Calculated properties

Compound	Symmetry	Method	Result
Ca3Pd8Pt	R-3m, #166	r2SCAN	absorption of a small sphere in water (400 to 700 nm) 21 μm²/μm³; absorption of a small sphere in water (700 to 1350 nm) 4.7 μm²/μm³
CsFe(HPO4)F2	C2221, #20	r2SCAN+U	electrons per atom (filled shells, Cs 5p) 6.0; band centre from the valence band top (filled shells, Cs 5p) -5.58 eV; electrons per atom (filled shells, Fe 3d) 5.5; band centre from the valence band top (filled shells, Fe 3d) -5.55 eV; electrons per atom (filled shells, H 1s) 0.3; band centre from the valence band top (filled shells, H 1s) -7.26 eV
NaHgIn	P-6m2	r2SCAN	permittivity at 633 nm (ε1) -19; permittivity at 633 nm (ε2) 38
V2RuRh3	P2/m, #10	r2SCAN	bulk modulus 261 GPa